First-principles data

H$_{2}$O on Cl-precovered Mo(321) (7.2 Cl/nm²) (1.11 nm² surface supercell) was studied in RPBE//rev-vdW-DF2 (remark: the same calculation in rev-vdW-DF2 missed its lab check on clean surfaces), where its chemisorption or physisorption energy (negative if bound) equals -0.08 eV and its ΔΔE_ads vs. clean surface (positive = weaker binding) equals 0.39 eV.